Calculated properties

a shorted parallel-plate capacitor made of (0001)-oriented WZ Al₀.₆₇Sc₀.₃₃N and (001)-oriented, iridium-terminated IrAl electrodes (8 cation planes thick, ordered alloy with zigzag chains of the rarer cation, CsCl-type IrAl strained to fit the film, abrupt single-domain model, polarized from bottom to top, with one N moved from the film's outermost layer into the electrode at the top interface, one per 83 Å², neutral cell, planes counted from the interface that the polarization points away from) was studied in r2SCAN+rVV10 (remark: not checked against measurements; the electrode is strained by up to 5.7%), where its mean cation Bader charge in cation plane 1 equals 2.21 e, its mean cation Bader charge in cation plane 2 equals 2.23 e, its mean cation Bader charge in cation plane 3 equals 2.23 e, its mean cation Bader charge in cation plane 4 equals 2.23 e, its mean cation Bader charge in cation plane 5 equals 2.23 e and its mean cation Bader charge in cation plane 6 equals 2.22 e. Within r2SCAN+rVV10, a short-circuited SrRuO₃/PbTiO₃/SrRuO₃ (001) capacitor with a tetragonal P4mm film and RuO₂-terminated electrodes (17 cation planes thick, PbO-terminated, cubic perovskite SrRuO₃ electrodes strained to the film, abrupt single-domain model, with Ca replacing all outermost cations at the top interface, P pointing toward the top interface, planes counted from the bottom interface) (remark: not checked against measurements) is found to have a mean cation Bader charge in cation plane 1 of 1.46 e, a mean cation Bader charge in cation plane 2 of 2.31 e, a mean cation Bader charge in cation plane 3 of 1.44 e, a mean cation Bader charge in cation plane 4 of 2.31 e, a mean cation Bader charge in cation plane 5 of 1.44 e and a mean cation Bader charge in cation plane 6 of 2.31 e. (001)-oriented polar orthorhombic ZrO₂ (space group Pca2_1) between short-circuited (110)-oriented tungsten electrodes (8 cation planes thick, bcc W strained to fit the film, abrupt single-domain model, polarization counted from cubic fluorite, with 1 O removed for each outermost cation at its top interface, polarized toward the top interface, planes counted from the interface that the polarization points away from) was studied in r2SCAN+rVV10 (remark: not checked against measurements), where its mean cation Bader charge in cation plane 1 equals 2.43 e, its mean cation Bader charge in cation plane 2 equals 2.68 e, its mean cation Bader charge in cation plane 3 equals 2.68 e, its mean cation Bader charge in cation plane 4 equals 2.68 e, its mean cation Bader charge in cation plane 5 equals 2.68 e and its mean cation Bader charge in cation plane 6 equals 2.68 e. (111)-oriented polar orthorhombic Hf₀.₅Zr₀.₅O₂ (space group Pca2_1) between short-circuited (0001)-oriented ruthenium electrodes (6 cation planes thick, ordered alloy, hcp Ru strained to fit the film, abrupt single-domain model, polarization counted from cubic fluorite, polarized from bottom to top, with one added O atom just above cation plane 4 from the bottom (by its place in the cubic fluorite), one per 45 Å², neutral cell, planes counted from the interface that the polarization points away from) was studied in r2SCAN+rVV10 (remark: not checked against measurements; the added atom left the layer that it was put in), where its mean cation Bader charge in cation plane 1 equals 2.57 e, its mean cation Bader charge in cation plane 2 equals 2.67 e, its mean cation Bader charge in cation plane 3 equals 2.67 e, its mean cation Bader charge in cation plane 4 equals 2.67 e, its mean cation Bader charge in cation plane 5 equals 2.67 e and its mean cation Bader charge in cation plane 6 equals 2.57 e.